Computed values

[PET-OMAD-S+D3(BJ) (machine-learned potential)] monoclinic InGaAl2N4 (Cm, #8), under biaxial strain of -0.8% in the (001) plane: cell volume per atom = 11.6 Å³ per atom
[DFT (LDA)] ZrCrMo4N6 (P3m1): electronic density of states near the Fermi level (within about 0.4 eV) = 0.521 states/eV per atom, spin polarization near the Fermi level = 10.49 %, maximum local spin moment = 1.184 μ_B
[DFT (PBEsol)] NaCoCl3 (Cmcm): longest Na–X distance (X = first-shell neighbor) = 3.073 Å
[DFT (r2SCAN)] Fe9CoPd2 (P4/mmm): total magnetic moment per atom = 2.31 Bohr magnetons per atom